HSE06 ΔSCF on r2SCAN+rVV10 geometries run on hydroxylated cubic bixbyite In₂O₃(111) (3.4 bridging OH/nm²), surface In atom (bonded to 5 O, and to S of the adsorbate; 1.4 Å below the adsorbate-free surface's top heavy atom; one of 2 alike) beside the adsorbed product of the step OH* + H2S → SH* + H2O, coverage 0.56 per nm² (remark: its lab check passed, but had no case like this; the product may have lower forms) finished: indium 3d5/2 core-electron binding energy shift (ΔCEBE) from the same level in the substrate = 0.20 eV